Simulation summary

Bi4Te2Se (R-3m), +1.6% uniaxial strain along [1-100], other dimensions held / PBE+D3(BJ) / E_strain 2.064 meV/atom / uniaxial stress (+ tensile, − compressive) 1.236 GPa
monoclinic IrNi3Si4 (Pm, No. 6), (100) in-plane biaxial strain of +2%, no out-of-plane cell relaxation / PBE (remark: doubtful) / E_strain 10.95 meV/atom
tetragonal LaAgTa2O7 (I-4m2, No. 119), under uniaxial strain of -1% in the [110] direction / PBE / E_strain 0.795 meV/atom / uniaxial stress (+ tensile, − compressive) -1.547 GPa
trigonal ordered Sc0.5Ga0.5N (P3m1, No. 156), (11-20) plane strained biaxially by +1.5% / MACE-MPA-0 (machine-learned potential) / E_strain 3.434 meV/atom / mean in-plane normal stress in the tension-positive convention 2.831 GPa
orthorhombic Ni3AgAl4 (Cmmm, No. 65), (001) plane strained biaxially by -1.5% / CHGNet 0.3.0 (machine-learned potential) / E_strain 1.862 meV/atom / mean in-plane normal stress in the tension-positive convention -1.158 GPa
orthorhombic TiW2NbO8 (Pmmm, No. 47), +3% uniaxial deformation along [010], cell otherwise fixed / MACE-MPA-0 (machine-learned potential) (remark: doubtful: it relaxed to a cell whose proportions differ from the given one's by over 8%) / E_strain 10.70 meV/atom / uniaxial stress (+ tensile, − compressive) 9.356 GPa
orthorhombic TiWO5 (Pmn2_1, No. 31), (100) plane strained biaxially by +1.5% / PET-OMat-S (machine-learned potential) / E_strain 5.067 meV/atom / mean in-plane normal stress in the tension-positive convention 3.695 GPa
orthorhombic HfSn3O8 (Pmmm, No. 47), (010) plane strained biaxially by +1.5% / PET-OMat-S (machine-learned potential) / E_strain 8.130 meV/atom / mean in-plane normal stress in the tension-positive convention 6.613 GPa
monoclinic In4BP5 (Cm, No. 8), (001) plane strained biaxially by -2% / PET-OMAD-S (machine-learned potential) / E_strain 6.707 meV/atom / mean in-plane normal stress in the tension-positive convention -2.518 GPa
In3GaTe4 (I422), +2.25% biaxial strain in the (001) plane, other dimensions held / PET-MAD-S 1.6 (machine-learned potential) / E_strain 4.630 meV/atom / mean in-plane normal stress in the tension-positive convention 0.985 GPa
monoclinic ordered Hf0.5Ti0.5NbN2 (P2/m, No. 10), +1% uniaxial deformation along [001], cell otherwise fixed / PET-OMat-S (machine-learned potential) / E_strain 1.440 meV/atom / uniaxial stress (+ tensile, − compressive) 4.171 GPa
α-lithium nitride, under uniaxial strain of -1% in the [0001] direction / PBEsol / E_strain 0.681 meV/atom / uniaxial stress (+ tensile, − compressive) -1.538 GPa